clean GaP(110), reaction GeH4(g) → GeH3* + H* (dissociative adsorption; GeH3 goes to the Ga atom and H to the P atom) at two bonded surface atoms (bare Ga and bare P), 1.25 nm² cell; r2SCAN+rVV10; TS bond length of the new Ge-Ga bond 2.63 Å; TS bond length of the new H-P bond 1.76 Å; TS bond length of the scissile Ge-H bond 1.96 Å; imaginary wavenumber of the transition state (lower limit) 767 cm^-1